Computed values

r2SCAN+rVV10 run on polar o-phase (Pca21) Hf0.5Zr0.5O2 (001) layer between two grounded Si-terminated CoSi2 (001) contacts, 16 cation planes thick, ordered alloy, fluorite-type CoSi2 strained to fit the film, abrupt single-domain model, polarization counted from cubic fluorite, at the interface that the polarization points toward (remark: not checked against measurements; the electrode is strained by up to 5.1%) finished: 2D density of Zr(film)···Si(electrode) close contacts = 15.1 per nm², minimum distance between Zr in the film and Si in the electrode = 2.82 Å, average length of interfacial contacts between Zr atoms of the film and Si atoms of the electrode = 2.93 Å
HISS run on monoclinic HfO2, Te atom occupying an O lattice site, on the O site with 3 Hf neighbours at a mean 2.08 Å, net spin 0 μB at charge 0 and 1 μB at charge -1 (remark: this method missed its lab check) finished: transition level ε(0/1-) measured from the VBM = 6.13 eV, transition level ε(0/1-) measured down from the CBM = 0.45 eV
RPBE on rescaled r2SCAN geometries run on Al3Sc (Pm-3m), unsupported (110) film with a thickness of 1.3 nm, made, 9 atomic layers, both faces Al-terminated, 300 K, current along [001] (remark: not checked against measurements) finished: width-normalized ballistic conductance = 10.3 G₀/nm, ballistic electrical conductance divided by cross-section area = 0.608 ×10¹⁵ S/m², ballistic G/A as a fraction of the bulk value = 1.06, σ/σ_bulk (same constant τ) = 0.795
LAK + Landauer transport run on O at the grain boundary of a Σ7 (321)[-111] symmetric tilt bicrystal of bcc Mo, interstitial, 1.08 solute atoms per nm² (remark: the same calculation in r2SCAN missed its lab check on pure metals' clean boundaries; may not be converged) finished: increase in resistance-area product over the clean boundary = 0.047 fΩ m², areal resistance = 0.849 fΩ m², mean electron reflectivity = 49.3 %, Landauer conductance per unit cross-sectional area = 0.5810 ×10¹⁵ S/m²
ωB97X-D3(BJ) run on the reactant complex of the gas-phase oxidative addition Co(CO)2(NO) + NH3 → CoH(NH2)(CO)2(NO), singlet (remark: spin-contaminated) finished: nitrogen–hydrogen distance for the bond that the reaction cleaves = 1.01 Å, MBO of the N–H bond that breaks in the reaction = 0.99, Co-N internuclear distance for the bond formed in going from reactants to products = 2.13 Å, Mayer bond index of the Co-N bond that the reaction creates = 0.33, Co-H internuclear distance for the bond formed in going from reactants to products = 2.65 Å, Mayer bond index of the Co-H bond that the reaction creates = 0.00
vdW-DF2 run on SiMe3F adsorbed on Ru(0001), with a full layer of H in fcc hollows, coverage 0.99 per nm², intact (remark: not checked against measurements) finished: E_slab+ads − E_slab − E_ads,free = -0.34 eV
r2SCAN+rVV10 run on lone tantalum atom on a free-standing one-layer 1H-WSe2 membrane with a top-side Se vacancy dimer, where it lands from below (remark: this method missed its lab check) finished: h above the central plane of the sheet = -3.21 Å
RPBE//r2SCAN+rVV10 run on F-terminated wurtzite ZnO(10-10) with 11.9 F/nm², ligand transfer F* + BBr3 → Br* + BFBr2, which hands Br to a top Zn atom (originally bonded to 4 F and 1 O), 1.34 nm² cell (remark: r2SCAN+rVV10 missed its lab check on barriers; a barrierless path may exist; a higher saddle may lie on the way; much of the barrier may be the way back from a partly reacted state; the barrier may be largely the molecule's release from another site; the surface is metastable, as it has a lower form) finished: forward activation barrier starting from the adsorbed reactant = 0.16 eV, transition state energy with respect to the separated reactants = 0.67 eV, reverse barrier height referenced to the adsorbed products = 1.63 eV, highest overall barrier between any state and a later state, with the desorption step counted = 0.67 eV
ωB97X-D3(BJ) run on gaseous BH(NEtMe)⁺, singlet, cation of: (ethylmethylamido)hydridoboron finished: centre-to-ligand B–H distance = 1.175 Å, B-N internuclear distance = 1.310 Å, H–B–N angle = 178 degrees
r2SCAN+rVV10//rev-vdW-DF2 run on conversion of SiH4* + Cl* to SiH3* + HCl* on the Si termination of C49-TiSi2(021) (cell axes a < c < b) (remark: the same calculation in rev-vdW-DF2 missed its lab check; DFT didn't follow the whole path) finished: activation barrier with respect to the separately adsorbed reactants = 1.01 eV
transition-state theory on ωB97M-V//r2SCAN+rVV10 run on methylated a-SiO2 (SiOCH model) with 2.8 Si-CH3 and 1.4 OH per nm², reaction O-H* + PCl3 → O-PCl2* + HCl, 1.45 nm² cell, gas at 10 Pa (remark: r2SCAN+rVV10 missed its lab check on sticking probabilities; one patch of a glass that a learned potential made; the slab may have a lower form) finished: log₁₀ of the net reaction rate per surface site (s⁻¹) at 150 °C, side reactions ignored = -13.3, log₁₀ of the net reaction rate per surface site (s⁻¹) at 250 °C, side reactions ignored = -10.8, log₁₀ of the net reaction rate per surface site (s⁻¹) at 350 °C, side reactions ignored = -9.1, log₁₀ of the net reaction rate per surface site (s⁻¹) at 450 °C, side reactions ignored = -7.9
r2SCAN ΔSCF on r2SCAN+rVV10 geometries run on clean (110) surface of RuAl, surface Al atom (bonded to 6 Ru and 3 Al, and to Sn of the adsorbate; 0.1 Å below the adsorbate-free surface's top heavy atom; one of 2 alike) beside intact adsorbed Sn(NMe2)4, coverage 1.00 per nm² (remark: its lab check passed, but had no case like this; partly dissociated, with a bond stretched by over 18%; at best metastable, as a reacted form is lower) finished: Al 2p3/2 CLS relative to the substrate component = 0.10 eV, Al 2p3/2 CLS in the initial-state approximation, relative to the substrate peak = 0.29 eV, final-state contribution to the Al 2p3/2 core-level shift relative to the substrate peak = -0.19 eV
PBEsol with spin–orbit coupling + Landauer transport run on Σ33 (225)[1-10] symmetric tilt grain boundary in fcc Ir (remark: the same calculation in r2SCAN missed its lab check) finished: areal resistance = 0.624 fΩ m², mean electron reflectivity = 54.6 %, Landauer conductance per unit cross-sectional area = 0.8755 ×10¹⁵ S/m²
r2SCAN-D4/SMD//B3LYP-D4 with no outer waters run on the aqueous equilibrium [TeO(OH)5]⁻ + C2H5NO2 ⇌ [TeO(C2H4NO2)(OH)4]⁻ + H2O, ligand, in any protonation state: glycinate (remark: not checked against measurements, and ωB97M-V/SMD's mean absolute error on binding constants is 8.1 log units) finished: log K at 25 °C = -2.7
r2SCAN-D4//ωB97X-D3(BJ) run on gaseous SiMeCl, name: chloro(methyl)silicon (remark: this method's mean absolute error is over its lab check's limit) finished: AEA = 1.02 eV
scalar-relativistic r2SCAN run on an isolated pair of neutral Mg and Cu atoms, lowest electronic state found, spin-unrestricted finished: excess of α over β electrons at an interatomic distance of 0.45 Å = 1, excess of α over β electrons at an interatomic distance of 0.5 Å = 3, excess of α over β electrons at an interatomic distance of 0.6 Å = 3, excess of α over β electrons at an interatomic distance of 0.7 Å = 3, excess of α over β electrons at an interatomic distance of 0.8 Å = 3, excess of α over β electrons at an interatomic distance of 1.1 Å = 1
r2SCAN meta-GGA run on a-InGaO (In:Ga = 3:1), O atom (bonded to 2 In and 1 Ga; 2.92 Å from the defect) at interstitial H (charge -1; as a hydroxyl; nearest metals In at 2.5 Å, In at 2.7 Å, In at 2.7 Å, In at 2.7 Å and In at 2.8 Å) (remark: not checked against measurements; a learned potential made the glass; it may ionize in a larger cell; metals trap two of the electrons, and in HSE06 such forms are almost never as stable as charge +1; without the cell's charged background, about 0.2 eV higher per unit of positive charge; with the core hole its sign may differ) finished: initial-state O 1s binding energy relative to the average for oxygen in the defect-free film = -0.08 eV, initial-state ΔBE(O 1s) vs. the same atom without the defect = -0.18 eV
HSE06-D3(BJ)//r2SCAN+rVV10 run on Cl/Ge(111), reaction AsH3(g) + Cl* → AsH2* + HCl(g) (exchange with a surface group; the two bonds swap partners) at a surface Ge atom, 1.25 nm² cell (remark: not checked against measurements) finished: surface reaction barrier from the adsorbed reactant, E_act = 1.41 eV, ETS relative to separated reactants = 1.25 eV, Eb,rev referenced to the adsorbed products = 1.67 eV, energetic span δE, max(Ej − Ei) with state j after state i, desorption included = 1.41 eV
r2SCAN meta-GGA run on amorphous InGaZnO4 (a-InGaZnO4), O atom (bonded to 1 In and 2 Zn; 2.97 Å from the defect) at an O vacancy holding two H (charge +2; as one H on metal and a hydroxyl; the missing O was bonded to 2 In and 1 Ga; nearest metals Ga at 1.8 Å, In at 2.1 Å, In at 3.0 Å, Ga at 3.7 Å and Ga at 3.7 Å) (remark: not checked against measurements; a learned potential made the glass; without the cell's charged background, about 0.2 eV higher per unit of positive charge; with the core hole its sign may differ) finished: initial-state O 1s binding energy relative to the average for oxygen in the defect-free film = -0.56 eV, initial-state ΔBE(O 1s) vs. the same atom without the defect = 0.18 eV
ωB97M-V with measured sublimation enthalpies run on reaction Rh(acac)(CO)2(g) + 3 N2O(g) → Rh(s) + 7 CO(g) + 7/2 H2(g) + 3 N2(g), acac: acetylacetonate (remark: this method missed its lab check) finished: ΔrH(298 K) = -4.18 eV
r2SCAN + Boltzmann transport with a constant mean free path run on MgNi3B2 (P6422), r2SCAN structure (remark: this method missed its lab check; so anisotropic that a polycrystal's value can lie far from the mean) finished: ordinary Hall coefficient for B ∥ a and ωcτ ≪ 1 at 295 K (RH < 0 for electrons) = 22.0 ×10⁻¹⁰ m³/C, low-field ordinary Hall coeff. (295 K, B ∥ c, n-type negative) = -7.06 ×10⁻¹⁰ m³/C, ordinary ⟨RH⟩ (295 K, B → 0, orientation average) = 12.3 ×10⁻¹⁰ m³/C
rev-vdW-DF2 run on dissociation of adsorbed MoONCl into adsorbed MoON and Cl on Mo/N-terminated β-Mo2N(001) (remark: this method puts whole depositions too far uphill) finished: energy of reaction with all species adsorbed separately = 0.33 eV
HSE06 on r2SCAN+rVV10 geometries run on substitutional Al on the Hf site with a paired O vacancy at the 180° domain boundary on the (100) plane in polar Pca2₁ HfO2, with the tetragonal pattern kept and the polar layers in register, charge +1, defect at (0, 0, 0) and (0.25, -0.25, -0.25) of the non-polar parent's cell, 3-fold O site, one defect per 51 Å² of wall, wall moving with oxygen staying in its cation tetrahedron (remark: not checked against measurements; the wall slides freely from some places; the fixed cell favours places midway through a step; depends on the cell's width; uncorrected for its images' field, which can attract the wall) finished: maximum cumulative energy rise as the domain wall passes the defect, easier direction = 0.556 eV, Ea for domain-wall motion past the defect (overall, hard direction) = 1.124 eV
ωB97M-V//ωB97X-D3(BJ) run on gaseous FeCl(CO)4, name: tetracarbonylchloroiron (remark: not checked against measurements; the double hybrid and the other functionals disagree) finished: E(neutral) − E(anion) with both at the neutral equilibrium geometry = 1.55 eV, AEA = 2.27 eV, VDE (anion) = 3.25 eV